Calculated properties

A (0 0 1) slab of TiZrSi4 (C2/m, monoclinic) (7.2 Å film) was studied in DFT (r2SCAN), where its density of states within about 0.2 eV of the Fermi energy equals 0.384 states/eV per atom.
Within DFT (r2SCAN), a (11-20) slab of TiZrN2 (P-6m2, hexagonal) (7.6 Å film) is found to have an average nearest-neighbor distance ⟨dNN⟩ of 2.074 angstrom, a slab thickness between the outermost nuclei of 6.234 angstrom and a shortest interatomic distance d_min of 1.970 angstrom.
Ga substituting for Si in KAlSiO4 (P31c) (1 in 6) was studied in PBEsol+D3(BJ), where its theoretical largest spacing between adjacent energy levels near the Fermi level equals 4.397 eV and its theoretical energy gap between occupied and unoccupied states equals 0.000 eV.
A (1 1 0) slab of Al4CoRh2Ru (P4mm, tetragonal) (4.2 Å film) was studied in DFT (PBEsol), where its density of states within about 0.2 eV of the Fermi energy equals 1.037 states/eV per atom.
A (10-10) slab of wurtzite MgTe (P6_3mc, hexagonal) (15.8 Å film) was studied in HSE06@PBE, where its ionization potential equals 6.3 eV.
The (100) surface of SrCaTi2O6 (I-42m) (5.4 Å film) was studied in DFT (PBE), where its ionization potential equals 5.6 eV.
A neutral N vacancy (next to 6 V) in V6WN7 (R-3, rhombohedral) (28-atom cell, from the pure elements) was studied in DFT (PBEsol), where its ΔEf equals 1.3 eV.
Nb2TaCN2 (Immm, orthorhombic) was studied in r2SCAN+rVV10, where its theoretical Eg equals 0.0 eV.
A sheet of NbAlN2Br2 (Pm, monoclinic) (1 layer) was studied in vdW-DF-cx (remark: doubtful), where its electron affinity (EA) equals 4.5 eV.
Within MACE-MPA-0 (machine-learned potential), GaIn3PAs2Sb (Pm, monoclinic) is found to have an atomic volume of 29 Å^3/atom.
Within DFT (PBE), PtTiSi2 (Pmn2_1, orthorhombic) is found to have a length of lattice vector a of 4.047 angstrom, a unit-cell edge length b of 5.655 angstrom, a c of 5.110 angstrom, a mass per unit volume of 8.495 g cm⁻³, an average nearest-neighbor distance ⟨dNN⟩ of 2.564 angstrom and a shortest interatomic distance d_min of 2.540 angstrom.
Within DFT (PBE), the (100) surface of ZrLiSiAs (P4/nmm) (7.3 Å film) is found to have a theoretical Eg of 0.0 eV.
A (11-20) slab of AlScO3 (R3c, rhombohedral) (5.1 Å film) was studied in RPBE, where its theoretical direct band gap equals 3.748 eV.
Within PET-OMAD-S (machine-learned potential), a neutral Sb vacancy in Al3As2Sb (I-4m2, tetragonal) (30-atom cell, from the pure elements) is found to have a ΔEf of 2.3 eV.
A (1 1 0) slab of LaSb2 (Cmce, orthorhombic) (6.7 Å film) was studied in DFT (PBEsol), where its theoretical Eg equals 0.0 eV. In experiments on bulk LaSb2 (Cmce), the band gap is 0 eV (a metal, no gap).
Within DFT (PBEsol), a neutral Cu vacancy in Al7Cu (Pmmm, orthorhombic) (32-atom cell, Al-rich) is found to have a ΔEf of 0.7 eV.
Si was studied in WC, where its polycrystalline shear modulus in the Voigt-Reuss-Hill approximation equals 61.59 GPa, its VRH-averaged elastic modulus E equals 151.4 GPa, its second-order elastic constant C11 equals 155.4 GPa, its second-order elastic constant C12 equals 62.24 GPa, its second-order elastic constant C44 equals 74.24 GPa and its polycrystalline Poisson's ratio ν (Hill average) equals 0.230. Measurements on Si (Fd-3m) find a shear modulus of 63.7 GPa (300 K, sqrt(C44(C11-C12)/2) from single-crystal constants), a Young's modulus of 165 GPa, a C11 of 165.7 GPa (single crystal, 293 K, ultrasonic), a C12 of 63.9 GPa (diamond, 300 K), a C44 of 79.6 GPa (diamond, single crystal, pure) and a Poisson's ratio of 0.22 (polycrystal, polysilicon).
Within revTPSS, a (0 1 0) slab of Y2InSc2N5 (Immm, orthorhombic) (9.3 Å film) (remark: doubtful: it includes the strain energy of another functional's geometry) is found to have a surface formation energy of 1.1 J m⁻².
Ga4SeS3 (Cm) was studied in rev-vdW-DF2, where its electron effective mass equals 0.17 m_0.
A (1 1 0) slab of AlAgRuTi (F-43m, cubic) (8.9 Å film) was studied in DFT (PBE), where its work function Φ equals 4.4 eV.
Within EAM (force field), a (0 1 0) slab of Co2Fe3 (Fmmm, orthorhombic) (7.9 Å film) is found to have a surface formation energy of 1.7 J m⁻².
Within PET-OMAD-S (machine-learned potential), AlGa2InSbAs3 (Cm, monoclinic) is found to have an atomic volume of 25 Å^3/atom.
Within DFT (PBEsol), a (0 1 0) slab of MoTiP2 (Imm2, orthorhombic) (4.9 Å film) is found to have a surface formation energy of 2.8 J m⁻².
Within PBE+D3(BJ), a sheet of SnSSe (Pm, monoclinic) (1 layer) (remark: doubtful) is found to have an electron effective mass of 0.35 m_0.